orthorhombic Al2TaW (space group Cmmm) | r2SCAN meta-GGA | lowest optical phonon at the zone centre (negative if imaginary): 53.16 cm⁻¹
trigonal F2GeN2Sr2 (space group P-3m1) | GGA-PBEsol | lowest optical phonon at the zone centre (negative if imaginary): 67.44 cm⁻¹ | mean electronic relative permittivity: 3.333 | long-wavelength refractive index (mean over directions): 1.826
orthorhombic AgCoIrNi (space group Pmm2), +1% uniaxial strain along [010] | GGA-PBEsol | lowest optical phonon at the zone centre (negative if imaginary): 108.1 cm⁻¹
rhombohedral Ge3S5Se (space group R3) | rVV10 | lowest optical phonon at the zone centre (negative if imaginary): 84.69 cm⁻¹